First-principles data

SOGGA predicts that LaAu2In2 (100) [I4/mmm, no. 139] (8.7 Å thick film) has a N(E) within ~0.2 eV of EF of 0.583 states/eV per atom.